DFT results

HSE06 hybrid DFT predicts that FeZn intermetallic in P4/mmm has a magnetic moment per atom of 1.39 μ_B/atom.